Calculated properties

When Sb on Au's site in Au (Fm-3m) is calculated with r2SCAN, the Bader charge of Sb is 0.67 e, the magnetic moment of Sb is 0 μB, the relaxation volume is 7.2 Å³ and the shortest Sb-Au distance is 2.96 Å.
We ran rev-vdW-DF2 on r2SCAN+rVV10 geometries on H/graphene (single atom, free-standing sheet, C₆-ring vacancy with its 6 edge atoms replaced by O) (remark: barely checked against measurements) and found that its binding energy (at its deepest site, against the free atom, positive if bound) is 1.59 eV, its energy relative to ½ H2 (at its deepest site) is 0.83 eV and its energy relative to an adatom on the pristine sheet (at its deepest site) is -0.64 eV.
When the etch step (*Ge)GeHCl2 → *GeCl + GeHCl(g) (GeHCl leaving) on hydrogen-terminated germanium (111) with one Ge-H bond per top-layer atom (simulation box with 1.25 nm² in-plane area) is calculated with r2SCAN+rVV10 (remark: not checked against measurements), the reaction energy (to the adsorbed products, before desorption) is 1.20 eV.
We ran r2SCAN+rVV10 on rescaled rev-vdW-DF2 geometries on subsurface interstitial H in the ferromagnetic Ni(111) slab (most favorable subsurface site in the top 2.15 Å for the most weakly adsorbed atom at a coverage of 10.5 H atoms per nm² (5 per supercell), the rest left on the surface) (remark: the same calculation in rev-vdW-DF2 missed its lab check on pure metals) and found that its energy relative to H on the surface is 0.63 eV.
When the reactant-side complex (gas-phase ligand exchange, NiCl2 + SiH2Cl2 → NiHCl + SiHCl3) (in the S = 1 spin state) is calculated with PBE0-D3(BJ)//ωB97X-D3(BJ) (remark: not checked against measurements), the enthalpy at 298 K relative to the separated reactants is -41.9 kJ/mol.
When an O vacancy with 2 N in place of 2 O beside it near the interface of monoclinic HfO2(001) on amorphous SiO2 (0.7 Å from interface 1, on the monoclinic HfO2 side) is calculated with HSE06 (remark: one site in one model; this method missed its lab check), the isotropic Hf-177 hyperfine coupling of the atom with the most spin (charge state -1) is 258.8 MHz.
We ran HSE06 on an O vacancy near the interface of HfO2 on GaN(0001) (1.5 Å into the amorphous HfO2 from interface 2, the N face, (000-1), of GaN against HfO2, at a site bonded to 3 Hf) (remark: one site in one model; the glass itself may hold the carrier; a nearby site is lower; a lower state of another sort isn't counted; the defect moves or rebonds away from this site; a lower structure may be missing; this method missed its lab check; includes rebonding) and found that its vertical level above valence band of GaN (charge +1 to +2) is 1.11 eV and its mass-weighted displacement ΔQ between the charge states (+2/+1) is 16.6 amu^½ Å.
When an O vacancy with one extra N atom near the interface between (001)-oriented bixbyite In2O3 and an amorphous Al2O3 overlayer (2.4 Å from interface 1, on the bixbyite In2O3 side) is calculated with TASK (remark: one site in one model; the passivant doesn't stay bonded at the defect; the defect moves or rebonds away from this site; includes a wider rearrangement of the stack; an unsure charge correction; the same calculation in HSE06 missed its lab check), the transition level above valence band of bixbyite In2O3 (+5/+4) is 0.37 eV.
When an O atom (bonded to 3 Ga; 3.84 Å from the defect) at interstitial H (charge -1; as a hydroxyl; nearest metals Ga at 2.4 Å, Ga at 2.5 Å, Ga at 2.7 Å, Ga at 3.3 Å and Ga at 3.3 Å) in glassy Ga2O3 is calculated with HSE06 on r2SCAN geometries (remark: such values missed their lab check; a learned potential made the glass; metals trap two of the electrons; includes a lasting rearrangement of the glass), the quadrupole coupling C_Q of ¹⁷O is 6.93 MHz.
When W on Hf's site in HfO2 (Pca21) (charge 0, spin 1, about C1 symmetry) is calculated with DD-PBE0 on HSE06 geometries (remark: the electron may be partly the host's own), the net spin on all the Hf atoms is 0.07 electrons, the net spin on all the O atoms is 0.42 electrons and the net spin on all the W atoms is 1.52 electrons.
We ran ωB97M-V on a saddle from the learned potential OrbMol-v2 on the gas-phase reaction between TaBr5 and GeH3 yielding TaBr4 and GeH3Br by abstraction (remark: not checked against measurements; DFT didn't confirm this saddle; strong spin-orbit coupling is left out) and found that its transition-state electronic energy relative to the separated reactants (doublet path) is -55.9 kJ/mol.
We ran r2SCAN on an Ir-for-Zn substitution in zincblende ZnSe (remark: this charge state isn't settled) and found that its Bader charge of the Ir atom (defect charge +1) is 0.29 e.
We ran r2SCAN molecular dynamics on the recoil ejection of Ru from the surface of uncovered Ru(10-10) substrate (kick 50° from the outward normal at a random open azimuth to the outermost Ru atom with 8 Ru-Ru bonds to the surface, 0.92 nm² cell at 0 K, single trajectory after a 17.2 eV recoil) and found that its gain in potential energy (at 14.08 fs) is 1.44 eV, its gain in potential energy (at 29.16 fs) is 2.53 eV, its gain in potential energy (at 42.95 fs) is 3.06 eV, its gain in potential energy (at 58.91 fs) is 4.06 eV, its gain in potential energy (at 77.38 fs) is 4.99 eV and its gain in potential energy (at 100.45 fs) is 5.74 eV.
When an ordered monolayer of the phosphonic acid C11H26NO3P (R-PO(OH)2 → RPO3H* + H*, R = 11-aminoundecyl, H* on a surface anion) on bare (0001) surface of α-Al2O3 is calculated with r2SCAN+rVV10 on rev-vdW-DF2 geometries (remark: this kind of calculation missed its lab check; at one density or more, protons moved, so the layer isn't quite the equation's product; at one density or more, includes a rearrangement of the surface), the packing density with the lowest energy per molecule (out of 2.56, 3.41 and 5.11) is 2.56 molecules/nm².
We ran r2SCAN on an added In atom in TaSi2 (P6222) (having taken the site of one Si, which it pushed off) and found that its magnetic moment of In is 0 μB, its relaxation volume is 27.1 Å³, its shortest In-Si distance is 2.64 Å and its shortest In-Ta distance is 2.72 Å.
When cleavage fracture on a (111) plane decorated with Fe_Co substitutional defects in CoSi2 (Fm-3m) (C1 fluorite type, Fe density 2.05 nm⁻² (1/4 planar primitive cells), cell kept neutral, split between atomic planes 1.53 Å apart, Si as the outermost layer on each side) is calculated with r2SCAN, the largest atomic magnetic moment (at a rigid opening of 0.25 Å) is 0.70 μB, the largest atomic magnetic moment (at a rigid opening of 0.45 Å) is 0.86 μB, the largest atomic magnetic moment (at a rigid opening of 0.65 Å) is 0.88 μB, the largest atomic magnetic moment (at a rigid opening of 0.9 Å) is 0.79 μB, the largest atomic magnetic moment (at a rigid opening of 1.4 Å) is 0.71 μB and the largest atomic magnetic moment (at a rigid opening of 2.2 Å) is 1.31 μB.
We ran PBEsol on r2SCAN+rVV10 geometries on Ca/Hf co-doped BaTiO3 perovskite (6 Ca replacing Ba and 6 Hf replacing Ti per 8 f.u.) (1 SQS, stress = 0, SG Cc, pseudocubic a ≤ b ≤ c) (remark: not checked against measurements) and found that its mean Born effective charge of Hf along a is 5.80 e, its mean Born effective charge of Hf along b is 5.80 e, its mean Born effective charge of Hf along c is 5.67 e, its mean Born effective charge of Ti along a is 5.66 e, its mean Born effective charge of Ti along b is 5.66 e and its mean Born effective charge of Ti along c is 5.32 e.
When the etch step (*CH2)SiF2(CH3) + HF(g) + H2O(g) → *CH3 + H2O(g) + SiF3(CH3)(g) (HF breaking the last Si-C back bond, with H2O as the proton's relay) on OH-covered SiO2 (101) surface (α-cristobalite model) with 4.9 (Si-O)3Si-OH groups per nm² (periodic surface cell, 1.63 nm² in area) is calculated with transition-state theory on r2SCAN+rVV10 (remark: this method missed its lab check on barriers), the log10 of the rate constant of crossing the barrier in s⁻¹ (from the adsorbed state, 25 °C) is -18.4, the log10 of the rate constant of crossing the barrier in s⁻¹ (from the adsorbed state, 250 °C) is -5.4 and the log10 of the rate constant of crossing the barrier in s⁻¹ (from the adsorbed state, 600 °C) is 1.5.
When Mg-doped stepped Rh(211) (one dopant atom on the Rh site 2.2 Å below the surface) is calculated with rev-vdW-DF2, the height of Mg above the clean surface's top atoms is -2.24 Å, the displacement of Mg from the lattice site is 0.01 Å, the distance from Mg to the nearest Rh is 2.62 Å, the Bader charge of Mg is 1.52 e and the largest displacement of a host atom is 0.04 Å.
We ran r2SCAN+rVV10 on initially bare anatase TiO2(001), after adsorbing 0.8 HF per nm² (1.28 nm² cell) (remark: a rebuilt layer, which a real surface needn't reach; the starting surface has a lower form) and found that its mean Bader charge before the modification (surface O bonded to 1 H of the added atoms) is -1.10 e, its mean Bader charge after the modification (surface O bonded to 1 H of the added atoms) is -1.12 e, its mean length of the intact back bonds to Ti before the modification (surface O bonded to 1 H of the added atoms) is 1.742 Å and its mean length of the intact back bonds to Ti after the modification (surface O bonded to 1 H of the added atoms) is 1.797 Å.
We ran RPBE//r2SCAN+rVV10 on the reaction Al* + 3 F* + 2 HBr(g) → Al vacancy + AlFBr2(g) + 2 HF(g) at a top Al atom (originally bonded to 5 F) on α-AlF3 (11-20) surface (periodic surface cell, 1.39 nm² in area) (remark: r2SCAN+rVV10 missed its lab check on which materials etch) and found that its overall reaction energy per atom removed is 2.62 eV.
When an O atom (bonded to 3 Ga; 1.72 Å from the defect) at interstitial H (charge +1; as a hydroxyl; nearest metals Ga at 2.4 Å, Ga at 2.5 Å, Zn at 2.5 Å, Ga at 2.6 Å and Ga at 3.4 Å) in amorphous Ga-Zn oxide (Ga:Zn = 2:1) is calculated with r2SCAN (remark: not checked against measurements; a learned potential made the glass; includes a lasting rearrangement of the glass; without the cell's charged background, about 0.2 eV higher per unit of positive charge; with the core hole its sign may differ), the initial-state O 1s binding-energy shift (relative to its element's mean in the defect-free film) is -0.19 eV and the initial-state O 1s binding-energy shift (relative to the same atom without the defect) is 0.19 eV.
We ran HSE06 on r2SCAN geometries on an In atom (bonded to 5 O; 2.78 Å from the defect) at interstitial H (charge +1; as a hydroxyl; nearest metals Ga at 2.4 Å, Ga at 2.7 Å, In at 2.8 Å, In at 2.8 Å and In at 2.8 Å) in a-In-Ga-O (cation ratio In:Ga = 1:1) (remark: such values missed their lab check, which had only other elements; a learned potential made the glass) and found that its quadrupole coupling C_Q of ¹¹⁵In is 184 MHz.
When an O atom (of a hydroxyl; neighbours In at 2.11 Å (which has 6 O), In at 2.24 Å (6 O), In at 2.40 Å (5 O); H at 1.022 Å; 1.02 Å from the defect) at interstitial H (charge -1; as a hydroxyl; nearest metals In at 2.4 Å, In at 2.5 Å, In at 2.7 Å, In at 2.9 Å and In at 2.9 Å) in amorphous In2O3 is calculated with LAK ΔSCF on r2SCAN geometries (remark: a learned potential made the glass; it may ionize in a larger cell; metals trap two of the electrons, and in HSE06 such forms are almost never as stable as charge +1; includes a lasting rearrangement of the glass; without the cell's charged background, about 0.2 eV higher per unit of positive charge), the core-level O 1s binding-energy shift (relative to its element's mean in the defect-free film) is 1.20 eV.
We ran r2SCAN on H_i defect in amorphous In-Si oxide, cation ratio In:Si = 14:1 (charge state q = +1, hydroxyl with r(O–In) = 2.21, 2.22, 2.26 Å and r(H···O) = 1.53 Å to the next O) (remark: a learned potential made the glass; this method's wavenumbers just missed their lab check) and found that its harmonic O-H stretch wavenumber is 2541 cm-1, its O-H bond length is 1.026 Å and its Bader charge of H is 0.63 e.
We ran RPBE//rev-vdW-DF2 on the decomposition of surface-bound BHF2 to surface-bound BHF and fluorine adatom on Pt(111) (remark: only an estimate, as no saddle converged; further bonds break past the saddle; the top lies below the separated reactants or products) and found that its activation barrier from the adsorbed reactant is 1.14 eV and its energy of the transition state relative to the gas-phase reactant is 1.19 eV.
When intergranular diffusion of Cu along the Σ5 (001) twist grain boundary of fcc Al is calculated with r2SCAN (remark: this method missed its lab check), the migration barrier of the Cu interstitial or interstitialcy (along [310]) is 0.64 eV.
When F-substituted rutile GeO2 (P42/mnm) ([F] = 7.5×10²⁰ cm⁻³, 1.04% of O sites) (neutral dopants in a periodic supercell, undoped r2SCAN lattice parameters, without SOC) is calculated with LAK on r2SCAN geometries (remark: the same calculation in HSE06 missed its lab check), the rise of the absorption edge (undoped host with as many electrons in rigid bands) is 1.024 eV, the optical effective mass (undoped host with as many electrons in rigid bands) is 0.415 m_e and the unscreened plasma energy (undoped host with as many electrons in rigid bands) is 1.57 eV.
When gaseous VO(OiPr)2 (name: diisopropoxooxovanadium) is calculated with G0W0@ωB97X-D3(BJ)//ωB97X-D3(BJ) (remark: not checked against measurements), the binding energy of occupied level 13 (counted from the highest, with levels of like energy grouped) is 13.9 eV, the binding energy of occupied level 14 (counted from the highest, with levels of like energy grouped) is 14.0 eV, the binding energy of occupied level 15 (counted from the highest, with levels of like energy grouped) is 15.0 eV, the binding energy of occupied level 16 (counted from the highest, with levels of like energy grouped) is 15.7 eV, the binding energy of occupied level 17 (counted from the highest, with levels of like energy grouped) is 15.7 eV and the binding energy of occupied level 18 (counted from the highest, with levels of like energy grouped) is 16.4 eV.
When SiO2/Ge(001) interface with a nearby oxygen vacancy (0.5 Å into the amorphous SiO2 from interface 1, total charge 0, reaction: Si-Ge + H2O → Si-OH + H-Ge) is calculated with r2SCAN (remark: one path at one site in one model; may include a change elsewhere in the stack; not checked against measurements), the reaction energy (final less initial state) is -0.30 eV.
When a Zn atom (bonded to 3 O; to 4 O without the defect; 1.94 Å from the defect) at an O vacancy (charge 0; the missing O was bonded to 5 Zn; nearest metals Zn at 1.9 Å, Zn at 2.0 Å, Zn at 2.1 Å, Zn at 2.4 Å and Zn at 2.6 Å) in amorphous Ga-Zn oxide (Ga:Zn = 1:5) is calculated with LAK on r2SCAN geometries (remark: such values missed their lab check; a learned potential made the glass; the sign means little, as η is near 1), the quadrupole coupling C_Q of ⁶⁷Zn is 20.4 MHz.
We ran transition-state theory on rev-vdW-DF2//r2SCAN+rVV10 on the etch step *NH2 + *NH → *N + NH3(g) (NH3 forming from NH2 and a neighbouring NH; once the site has reacted with 3 HBr) on Mo2N(001) (β phase, bare surface) (periodic surface cell, 1.44 nm² in area) (remark: not checked against measurements; its electronic state is in doubt; other bonds change too; r2SCAN+rVV10's magnetism here may be an artefact; the initial surface may have a lower form; the surface is metastable, as it has a lower form) and found that its log10 of the rate constant of crossing the barrier in s⁻¹ (25 °C) is -14.3, its log10 of the rate constant of crossing the barrier in s⁻¹ (250 °C) is -2.4 and its log10 of the rate constant of crossing the barrier in s⁻¹ (600 °C) is 4.0.